compound & symmetry & system & theory & result \\
\hline
half-Heusler MgPtSn & - & - & DFT-LDA & ρ$_{calc}$ 9.32 g/cm³; electronic DOS g(E$_{F}$) 0.42 per eV per atom \\
Ta$_{2}$SiTe$_{2}$ & R3m, no. 160 & wavelength: 633, thickness: 10 & PBEsol, from the optical spectrum & intraband plasma frequency 2.26 eV \\